{"compound": "InPd2Ba", "space_group": "Pmmn, orthorhombic", "method": "r²SCAN", "absorption of a small sphere in water (400 to 700 nm) [μm²/μm³]": 29, "absorption of a small sphere in water (700 to 1350 nm) [μm²/μm³]": 4.7}
{"compound": "Zn3CuSc3Si2", "space_group": "P-62m, hexagonal", "method": "r²SCAN", "remark": "metallic, and in good metals electrons carry most of the heat", "electronic thermal conductivity by Wiedemann Franz at 300 K [W/(m K)]": 29, "bulk over shear modulus": 1.39, "longitudinal sound speed [km/s]": 6.39, "transverse sound speed [km/s]": 3.88, "mean sound speed [km/s]": 4.28, "Debye temperature [K]": 505, "minimum lattice thermal conductivity [W/(m K)]": 1.2}
{"compound": "Zn3Mg8Ba3", "space_group": "Immm, orthorhombic", "method": "r²SCAN", "shear modulus [GPa]": 13.7, "Young's modulus [GPa]": 35.1, "Poisson ratio": 0.28, "density [g/cm³]": 3.27, "hydrostatic bulk modulus [GPa]": 25.1, "universal anisotropy index": 1.1}
{"compound": "FeMnTi2", "space_group": "Fm-3m, cubic", "method": "r²SCAN", "mean Bader basin volume (Ti) [Å³]": 10.7, "mean Bader basin volume (Mn) [Å³]": 17.2, "mean Bader basin volume (Fe) [Å³]": 17.6}
{"compound": "AlInHf2", "space_group": "P4/mmm, tetragonal", "method": "r²SCAN", "unscreened plasma energy of free electrons [eV]": 4.92, "least unscreened plasma energy over polarisations [eV]": 2.88, "lowest plasmon [eV]": 16.13, "sunlight absorbed by an opaque piece [%]": 43, "daylight through a 10 nm film [%]": 28, "width of hyperbolic range [eV]": 0.00}
{"compound": "Cu2Ni8Co", "space_group": "C2/m, monoclinic", "method": "r²SCAN", "states at the Fermi level per eV per atom of its element (Co 3d)": 1.03, "states at the Fermi level per eV per atom of its element (Ni 3d)": 0.90, "states at the Fermi level per eV per atom of its element (Cu 3d)": 0.22}
{"compound": "SrPt2Cd4", "space_group": "P42/mnm", "method": "r²SCAN", "shear modulus [GPa]": 23.9, "Young's modulus [GPa]": 65.3, "Poisson ratio": 0.37, "density [g/cm³]": 10, "hydrostatic bulk modulus [GPa]": 79.4, "universal anisotropy index": 0.17}
{"compound": "GaMg3Ca2", "space_group": "Cm, monoclinic", "method": "r²SCAN", "width of hyperbolic range [eV]": 0.00, "mean interband ε2 from 800 to 2500 nm": 53}
{"compound": "In4Mg3La2", "space_group": "Cmce, orthorhombic", "method": "r²SCAN", "width of hyperbolic range [eV]": 0.00, "mean interband ε2 from 800 to 2500 nm": 45}
{"compound": "MnCu2Cl4", "space_group": "Cmmm, orthorhombic", "method": "r2SCAN+U", "formation energy [eV/atom]": -0.99}
{"compound": "CeH2CP2O6", "space_group": "C2/m, monoclinic", "method": "r2SCAN+U", "hole mass (at 15° from [10−1]) [m_e]": 1.7, "hole mass (at 12° from [101]) [m_e]": 3.0}
{"compound": "Be8OsMo3", "space_group": "P3m1, trigonal", "method": "r²SCAN", "volume [Å³/atom]": 10.1}
{"compound": "PaEuI6", "space_group": "C2/c, monoclinic", "method": "r2SCAN+rVV10", "magnetisation [T]": 0.26}
{"compound": "AuIrLa2", "space_group": "R-3m, rhombohedral", "method": "r²SCAN", "volume [Å³/atom]": 28.0}
{"compound": "InCu2Rb3F9", "space_group": "C2/m, monoclinic", "method": "r²SCAN", "site moments (Cu) [μB]": 0.42}
{"compound": "Zn4AuAgLa2", "space_group": "Amm2, orthorhombic", "method": "r²SCAN", "width of hyperbolic range [eV]": 0.00, "mean interband ε2 from 800 to 2500 nm": 42}